r2SCAN ΔSCF run on zinc-blende GaAs, nearest-neighbor Be_Ga–H_i pair, charge 0, atom: As with 1 H at 1.53 Å and 3 Ga at 2.46 to 2.47 Å, 1.5 Å from the defect (remark: such values missed their lab check; one k-point can split like atoms by about 0.3 eV) finished: core-level As 3d binding-energy shift (relative to the perfect crystal) = 0.64 eV, initial-state part of the As 3d shift (relative to the perfect crystal) = 0.52 eV, final-state (screening) part of the As 3d shift (relative to the perfect crystal) = 0.12 eV